DFT results

Within DFT (r2SCAN), a hexagonal Cu5Ca(21-31) slab (space group P6/mmm) is found to have a surface formation energy of 1.37 J/m2.
Within DFT (r2SCAN), the (211) surface of YMnIr (space group Imma) is found to have a surface formation energy of 1.64 J/m2.
Within DFT (r2SCAN), a hexagonal SnBa6SbN2(10-11) slab (space group P-6m2) is found to have a surface formation energy of 0.48 J/m2.
a tetragonal Ga2Ta3(2 0 1) slab (space group P4/mbm) was studied in DFT (r2SCAN), where its surface formation energy equals 2.48 J/m2.
Within r2SCAN+rVV10, a tetragonal Ta2Se(0 0 1) slab (space group P4/nmm) is found to have a surface formation energy of 0.27 J/m2.
Within DFT (r2SCAN), the (100) surface of TaMn3 (space group Fm-3m) is found to have a surface formation energy of 2.03 J/m2.
an orthorhombic Zr2HfN4(1 0 0) slab (space group Pnma) was studied in DFT (r2SCAN), where its surface formation energy equals 1.59 J/m2.
The (001) surface of Nb2PdTe6 (space group C2/m) was studied in r2SCAN+rVV10, where its surface formation energy equals 0.26 J/m2.
The (010) surface of In7AlSe20 (space group Cm) was studied in r2SCAN+rVV10, where its surface formation energy equals 0.55 J/m2.
Within r2SCAN+rVV10, a tetragonal CdAg2GeTe4(1 1 0) slab (space group I-4) is found to have a surface formation energy of 0.50 J/m2.
The (111) surface of CoPt3 (space group Pm-3m) was studied in DFT (r2SCAN), where its surface formation energy equals 1.73 J/m2.
a monoclinic Ga2CdSe2S2(1 0 -1) slab (space group C2) was studied in r2SCAN+rVV10, where its surface formation energy equals 0.68 J/m2.
The (123) surface of Ti5VRh6 (space group Immm) was studied in DFT (r2SCAN), where its surface formation energy equals 2.04 J/m2.
The (331) surface of MgPt2Al (space group Fm-3m) was studied in DFT (r2SCAN), where its surface formation energy equals 1.29 J/m2.
a tetragonal Al9Nb7(1 0 1) slab (space group P4/mmm) was studied in DFT (r2SCAN), where its surface formation energy equals 1.71 J/m2.
a monoclinic lead sesquioxide(1 0 0) slab (space group P2_1/c) was studied in r2SCAN+rVV10, where its surface formation energy equals 0.57 J/m2.
a monoclinic VTaTi4(3 1 -1) slab (space group C2/m) was studied in DFT (r2SCAN), where its surface formation energy equals 2.14 J/m2.
The (101) surface of BeGa2S4 (space group I-42m) was studied in DFT (r2SCAN), where its surface formation energy equals 0.68 J/m2.
a triclinic Zn8Ge4Si4P15N(0 0 1) slab (space group P1) was studied in DFT (r2SCAN) (remark: perhaps lowered by a distortion), where its surface formation energy equals 1.01 J/m2.
Within r2SCAN+rVV10, the (30-1) surface of Cu2Ga2SeS3 (space group C2) is found to have a surface formation energy of 0.73 J/m2.
Within r2SCAN+rVV10, the (001) surface of Bi24OsTe23Se24 (space group Cm) is found to have a surface formation energy of 0.34 J/m2.
The (110) surface of KLaMo2O8 (space group C2/m) (another cut) was studied in r2SCAN+rVV10, where its surface formation energy equals 0.66 J/m2.
Within DFT (r2SCAN), a hexagonal Al3Ni2Gd(30-31) slab (space group P6/mmm) is found to have a surface formation energy of 1.66 J/m2.
a cubic Ga16Rh7Zr6(2 1 1) slab (space group Fm-3m) was studied in DFT (r2SCAN), where its surface formation energy equals 1.61 J/m2.